DFT results

r²SCAN predicts that IrAgIn<sub>4</sub> (I4/mcm) has a states at Fermi level with spin-orbit coupling of 0.49 per eV per atom.